Calculated properties

With r2SCAN meta-GGA, we obtain for a film, in (101̄0) orientation, of Ga₃RhY₂ (film thickness ~14 Å, plane indexed on the ordered lattice) a work function of 3.05 eV.